First-principles data

crystal	space group	case	method	remark	WF [eV]
WPd4	I4/m	(001) surface, 5.7 Å film	r2SCAN+SOC	-	4.62
Sr2CaAg6	-	(10-10) film, about 7 Å thick ({11-20} on the underlying hexagonal axes), with Au for the outermost Ag	r2SCAN	doubtful: the k-mesh, or the interpolation on it, may be too coarse	3.35
tetragonal TaAu5 (110)	#123	8.2 Å slab	LDA	-	4.90
orthorhombic MnFe2Ni3 (010)	#38	6.9 Å slab	r2SCAN	-	4.42